Computed values

* MgAg2SnS4 (space group P-42m), -1% biaxial strain in the (001) plane: PET-OMat-S (machine-learned potential) elastic strain energy 0.770 meV per atom, half-trace of the in-plane stress tensor (compression negative) -0.507 GPa
* TiSi3C4 (space group Amm2), -2% biaxial strain in the (001) plane: PET-OMat-S (machine-learned potential) elastic strain energy 9.333 meV per atom, half-trace of the in-plane stress tensor (compression negative) -6.797 GPa
* ZrNi<sub>2</sub>Si<sub>2</sub> (space group I4/mmm), uniaxial strain ε = +0.75% along [001]: PET-OMAD-S (machine-learned potential) elastic strain energy 0.222 meV per atom, σ (uniaxial, tension positive) 0.868 GPa
* lithium niobate-type MgTiO<sub>3</sub>, under biaxial strain of +2% in the (10-10) plane, other dimensions fixed: LDA elastic strain energy 9.936 meV per atom, half-trace of the in-plane stress tensor (compression negative) 7.593 GPa